{"formula": "Ga5AlNP5", "sg": "Pm", "case": "neutral N-on-P antisite (site 2 of 5), 24-atom cell", "xc": "HSE06 hybrid DFT", "computed widest DOS gap near the Fermi level E_F [eV]": 0.933, "computed HOMO-LUMO gap [eV]": 0.933}
{"formula": "Cd₃PbSe₃Te", "sg": "Pmm2", "xc": "DFT (PBEsol)", "computed widest DOS gap near the Fermi level E_F [eV]": 1.203, "computed HOMO-LUMO gap [eV]": 1.203}